cubic MgPtTe (F-43m)
functional: r2SCAN
formation energy: -0.73 eV per atom

orthorhombic PbSe (lead monoselenide) (Cmcm)
functional: optB86b-vdW
formation energy: -0.52 eV per atom
measured: PbSe (clausthalite, Fm-3m): formation enthalpy = -24.6 kcal/mol

cubic BaSrNiWO6 (F-43m)
functional: HSE06
formation energy: -2.50 eV per atom

HgIn2S4 (Fd-3m)
functional: r2SCAN
formation energy: -0.65 eV per atom

tetragonal Na2TlVO4 (I-42m)
functional: r2SCAN
formation energy: -2.11 eV per atom

orthorhombic NdRu2Si (Cmcm)
functional: r²SCAN+rVV10
formation energy: -0.62 eV per atom

Cd14AuScZr2Ti14O48 (R3)
functional: r2SCAN
formation energy: -2.59 eV per atom

Ba5Ru2O9Cl2 (P63/mmc)
functional: r²SCAN+rVV10
formation energy: -2.46 eV per atom

rhombohedral Nb2Mo3S8Cl2 (R3m)
functional: HSE06+D3
formation energy: -1.12 eV per atom

CsLa2PS2 (P-3m1)
functional: r²SCAN+rVV10
formation energy: -2.07 eV per atom

Sc2In2S (R-3m)
functional: r²SCAN+rVV10
formation energy: -1.04 eV per atom

trigonal ScAl7P8 (P3m1)
functional: r²SCAN+rVV10
formation energy: -0.74 eV per atom